When RbHgCl2 (Cmmm) is calculated with HSE06, the calculated least direct gap is 3.08 eV.
In the lab, CaSO4 (P6222) shows a density of 2.58 g/cm³ (α-CaSO4 III (soluble anhydrite)). In the lab, CaSO4 (Cmcm) shows a cohesive energy of 2887.8 kJ/mol (298 K, enthalpy of atomisation at 298.15 K). When hexagonal CaSO4 (No. 180) is calculated with r2SCAN, the density is 2.55 g/cm³, the energy above competing phases is 13 meV/atom and the cohesive energy is 5.11 eV/atom.